Crystal	Case	Method	Remark	Result
gaseous (diethylamino)trimethylsilane (SiMe3(NEt2))	C atom (bonded to 3 H and C; one of 2 alike), isolated molecule	HSE06 ΔSCF on r²SCAN+rVV10 geometries	-	C 1s core-electron binding energy (CEBE) relative to vacuum after calibration to a single measured line 290.22 eV; carbon 1s core-electron binding energy shift (ΔCEBE) from C bonded to 4 H in gaseous CH$_4$ -0.62 eV
am-SiO$_2$ with a surface OH concentration of 4.1 per nm²	C atom (in C6H16HfN2; bonded to 2 H, N and C; one of 2 alike) of the adsorbed product of the step O-H* + O-Hf(NEtMe)3* → (O)2Hf(NEtMe)2* + HNEtMe (earlier: Hf(NEtMe)4 binds at O-H and loses NEtMe as HNEtMe), adsorbed at an areal density of 0.69/nm²	HSE06 ΔSCF on r²SCAN+rVV10 geometries	its lab check passed, but had no case like this; one small patch, and a learned potential made the glass; the surface is metastable, as it has a lower form; the product may have lower forms	E$_B$(C 1s) (adsorbate-free surface E$_{vac}$ = 0, calibrated to one experimental line) 291.07 eV
bare Mo(110)	C atom (in C2H5; bonded to 2 H and C, and to 3 Mo of the surface) of reacted AlEt3 (split into C4H10Al (on Mo) and C2H5 (on Mo)), coverage 0.89 per nm²	r²SCAN ΔSCF on r²SCAN+rVV10 geometries	its lab check passed, but had no case like this; other products may be lower	C 1s XPS peak position on a Fermi-referenced binding-energy scale calibrated with one measured line 284.72 eV
adsorbate-free Ir (111) facet	C atom (in C2H6N; bonded to 3 H and N; one of 2 alike) of reacted Sn(NMe2)4 (split into C6H18N3Sn (on Ir) and C2H6N (on Ir)), adsorbed at an areal density of 0.98/nm²	RPBE ΔSCF on r²SCAN+rVV10 geometries	its lab check passed, but had no case like this; other products may be lower	C 1s XPS peak position on a Fermi-referenced binding-energy scale calibrated with one measured line 285.00 eV
clean m-HfO$_2$($\bar{1}$11)	C atom (in C3H9Si; bonded to 3 H and Si; one of 3 alike) of the adsorbed product of the step SiMe3Cl → SiMe3* + Cl*, adsorbed at an areal density of 0.76/nm²	PBEsol ΔSCF on r²SCAN+rVV10 geometries	its lab check passed, but had no case like this; the product may have lower forms	E$_B$(C 1s) (adsorbate-free surface E$_{vac}$ = 0, calibrated to one experimental line) 289.12 eV
clean (100) surface of germanium with p(2×2) ordering of buckled dimers	C atom (bonded to 2 C and O) of intact adsorbed acetylacetone (enol), adsorbed at an areal density of 0.78/nm²	r²SCAN ΔSCF on r²SCAN+rVV10 geometries	less sure, as electrons probably drifted into a level that the hole pulls down	E$_B$(C 1s) (adsorbate-free surface E$_{vac}$ = 0, calibrated to one experimental line) 290.35 eV
gaseous tetramethoxysilane (Si(OMe)4)	C atom (bonded to 3 H and O; one of 4 alike), single molecule in vacuum	HSE06 ΔSCF on r²SCAN+rVV10 geometries	-	C 1s core-electron binding energy (CEBE) relative to vacuum after calibration to a single measured line 292.26 eV; carbon 1s core-electron binding energy shift (ΔCEBE) from C bonded to 4 H in gaseous CH$_4$ 1.42 eV
bare RuAl(110) surface	C atom (in C14H17Ru; bonded to H, 2 C and Ru; one of 4 alike) of reacted Ru(EtCp)2 (split into C14H17Ru (on Al and Ru) and H (on Ru)), adsorbed at an areal density of 1.00/nm²	RPBE ΔSCF on r²SCAN+rVV10 geometries	its lab check passed, but had no case like this; other products may be lower	C 1s XPS peak position on a Fermi-referenced binding-energy scale calibrated with one measured line 284.10 eV
hydroxylated α-Al2O3(0001), with 15.3 bridging OH per nm²	C atom (in C2H6Al; bonded to 3 H and Al; one of 2 alike) of the adsorbed product of the step O-H* + AlMe3 → O-AlMe2* + CH4, coverage 0.73 per nm²	r²SCAN ΔSCF on r²SCAN+rVV10 geometries	its lab check passed, but had no case like this; the product may have lower forms	E$_B$(C 1s) (adsorbate-free surface E$_{vac}$ = 0, calibrated to one experimental line) 286.96 eV
bare NiSi(010), in the setting Pnma, whose b is the shortest axis	C atom (bonded to 3 H and Si; one of 3 alike) of intact adsorbed SiHMe3, coverage 0.89 per nm²	r²SCAN ΔSCF on r²SCAN+rVV10 geometries	its lab check passed, but had no case like this; the thin slab distorts; the surface is metastable, as it has a lower form; the hole is probably overscreened in this small cell	C 1s XPS peak position on a Fermi-referenced binding-energy scale calibrated with one measured line 284.48 eV
adsorbate-free Rh (111) facet	C atom (in C2H6Si; bonded to 3 H and Si; one of 2 alike) of reacted SiMe3Cl (split into C2H6Si (on Rh), CH3 (on Rh) and Cl (on Rh)), adsorbed at an areal density of 1.01/nm²	RPBE ΔSCF on r²SCAN+rVV10 geometries	its lab check passed, but had no case like this; other products may be lower	C 1s XPS peak position on a Fermi-referenced binding-energy scale calibrated with one measured line 283.57 eV
gaseous tetramethyltin (SnMe4)	C atom (bonded to 3 H and Sn; one of 4 alike), isolated molecule	RPBE ΔSCF on r²SCAN+rVV10 geometries	-	C 1s core-electron binding energy (CEBE) relative to vacuum after calibration to a single measured line 289.55 eV; carbon 1s core-electron binding energy shift (ΔCEBE) from C bonded to 4 H in gaseous CH$_4$ -1.29 eV
Si(100)-(2×1):F with F–Si–Si–F dimers	C atom (in C7H5CoO2; bonded to H, 2 C and Co; one of 5 alike) of reacted CoCp(CO)2 (inserted into a surface Si-Si bond), adsorbed at an areal density of 0.85/nm²	HSE06 ΔSCF on r²SCAN+rVV10 geometries	its lab check passed, but had no case like this; other products may be lower	E$_B$(C 1s) (adsorbate-free surface E$_{vac}$ = 0, calibrated to one experimental line) 290.55 eV
bare C54-phase TiSi$_2$(001)	C atom (bonded to 3 H and Si; one of 3 alike) of intact adsorbed SiHMe3, adsorbed at an areal density of 0.64/nm²	PBEsol ΔSCF on r²SCAN+rVV10 geometries	its lab check passed, but had no case like this; the thin slab distorts; the surface is metastable, as it has a lower form; at best metastable, as a reacted form is lower; the hole is probably overscreened in this small cell	C 1s XPS peak position on a Fermi-referenced binding-energy scale calibrated with one measured line 284.97 eV
pristine (0001) facet of β-phase Si$_3$N$_4$	C atom (in C2H5S; bonded to 2 H, C and S) of reacted EtSH (split into C2H5S (on N and Si) and H (on Si)), adsorbed at an areal density of 0.67/nm²	r²SCAN ΔSCF on r²SCAN+rVV10 geometries	its lab check passed, but had no case like this; the surface is metastable, as it has a lower form; other products may be lower	E$_B$(C 1s) (adsorbate-free surface E$_{vac}$ = 0, calibrated to one experimental line) 290.93 eV
adsorbate-free Co (0001) facet	C atom (bonded to 3 H and N; one of 4 alike) of intact adsorbed SiMe2(NMe2)2, adsorbed at an areal density of 1.19/nm²	RPBE ΔSCF on r²SCAN+rVV10 geometries	its lab check passed, but had no case like this; the hole is probably overscreened in this small cell	C 1s XPS peak position on a Fermi-referenced binding-energy scale calibrated with one measured line 285.79 eV